Task: estimate the rev-vdW-DF2 result for the HfSe2 monolayer supported on a polar α-In2Se3-like Al2Se3 monolayer (1×1 on 1×1 cells, the polar layer strained to fit, as the polar layer's dipole switches from away from HfSe2 to toward it) (remark: not checked against measurements; rough, as the gap is nearly or fully closed; sensitive to the choice of valence shells).
Answer: energy change ΔE 0.32 meV/Å^2

Task: estimate the rev-vdW-DF2 result for the SnS2 monolayer supported on a polar α-In2Se3-like In2Te3 monolayer (2×2 on √3×√3 cells, rotated by 30°, the polar layer strained to fit, as the polar layer's dipole switches from away from SnS2 to toward it) (remark: not checked against measurements; rough, as the gap is nearly or fully closed; sensitive to the choice of valence shells).
Answer: energy change ΔE -0.90 meV/Å^2